Crystal & Space group & Case & Theory & Remark & Specific surface energy [J m-2] \\
\hline
Ti4GaS8 & F-43m & (001) surface, 14.8 Å film & LDA & doubtful: it includes the strain energy of another functional's geometry & 0.52 \\
LiBaAlF6 & P312 & (11-20) surface, 7.7 Å film & vdW-DF-C09 & doubtful: it includes the strain energy of another functional's geometry & 0.84 \\
Br1 N1 Zn2(100) surface & Pna2$_{1}$ & 6.2 Å slab & SOGGA & doubtful: it includes the strain energy of another functional's geometry & 0.53 \\
Ca1 Ga2 Ni1(001) surface & Cmcm & 13.8 Å slab & MACE-MPA-0 (machine-learned potential) & - & 1.10 \\
Fe2Co3 & R-3m & (0001) surface, 8.1 Å film & PBEsol & - & 2.99 \\
SrNi4P2 & P42/mnm & (001) surface, 5.2 Å film & r²SCAN & - & 1.33 \\
ordered Ba$_{0.75}$Ca$_{0.25}$(11$\bar{2}$0) surface & P$\bar{6}$m2 & 6.3 Å slab & PBEsol & doubtful: a label or description may not fit the structure that was computed & 0.39 \\
YSc2Sb3 & I4/mmm & (100) surface, 6.3 Å film & SevenNet-0 (machine-learned potential) & - & 0.97 \\
Sn2 Ta1(0001) surface & P6$_{2}$22 & 4.9 Å slab & r2SCAN+SOC & doubtful: it includes the strain energy of another functional's geometry & 1.15 \\
Mg1 Pb4 Se5(100) surface & C2/m & 12.2 Å slab & PET-OMAD-S (machine-learned potential) & - & 0.42 \\
Ac1 Na1 Po2(11$\bar{2}$0) surface & R$\bar{3}$m & 7.2 Å slab & PBEsol & - & 0.60 \\
Co3 Nb2 Ru1(10$\bar{1}$0) surface & P6$_{3}$/mmc & 12.4 Å slab & r²SCAN & - & 2.58 \\
F6 Mg1 Pd1(10$\bar{1}$0) surface & R$\bar{3}$ & 5.8 Å slab & r2SCAN+D3(BJ)-ATM & - & 1.19 \\
Ba2 Cd1(110) surface & I4/mmm & 8.9 Å slab & r2SCAN+SOC & - & 0.39 \\
ScAgSn & P-6m2 & (11-20) surface, 4.7 Å film & SCAN & doubtful: it includes the strain energy of another functional's geometry & 1.13 \\
Ca3 Mg4(101) surface & I4/mmm & 11.1 Å slab & vdW-DF-cx & doubtful: it includes the strain energy of another functional's geometry & 0.91 \\
MgScGa & F-43m & (110) surface, 6.8 Å film & TM & - & 1.28 \\
Hf1 O3 Pb1(110) surface & C2/m & 14.9 Å slab & HSE06 & - & 0.50 \\
Ga1 Pt2 Sb1 Zr2(110) surface & I$\bar{4}$2d & 4.4 Å slab & r²SCAN & - & 1.74 \\
YZr2Ga & Cmcm & (010) surface, 10.3 Å film & r²SCAN & - & 0.88 \\
In4PAs3 & R-3m & (11-20) surface, 5.9 Å film & LDA & doubtful: it includes the strain energy of another functional's geometry & 0.85 \\
C2 Ta1 V1(100) surface & C2/m & 19.4 Å slab & PET-MAD-S 1.6 (machine-learned potential) & - & 1.54 \\
Ca1 Hf1 Ni2(110) surface & P4/mmm & 9.1 Å slab & PET-OMat-S (machine-learned potential) & - & 0.98 \\
ordered Hf$_{0.7}$Zr$_{0.3}$(100) surface & Immm & 9.6 Å slab & PBEsol & - & 1.75 \\
CuMoO$_{4}$-III(010) surface & - & 9.7 Å slab & PBEsol & not the ground state & 0.81 \\
Al1 Fe1 Ru1 Ti1(110) surface & F$\bar{4}$3m & 4.2 Å slab & MACE-MPA-0 (machine-learned potential) & - & 2.09 \\
Ca1 Cu2 Mg2(001) surface & C2/m & 10.0 Å slab & SevenNet-l3i5 (machine-learned potential) & - & 0.67 \\
ordered Rb$_{0.8}$K$_{0.2}$H(11$\bar{2}$0) surface & R$\bar{3}$m & 6.2 Å slab & PBEsol & - & 0.29 \\
rock-salt YSb & Fm-3m & (001) surface, 12.2 Å film & r²SCAN & - & 0.59 \\
Al1 Ca1 Pt1(100) surface & Pnma & 14.2 Å slab & HSE06 & doubtful: it includes the strain energy of another functional's geometry & 1.24 \\
Ce1 Ga1 O3(100) surface & Pnma & 5.5 Å slab & SevenNet-l3i5 (machine-learned potential) & - & 0.73 \\
RhNiCu2 & C2/m & (010) surface, 5.1 Å film & r²SCAN & doubtful & 2.16 \\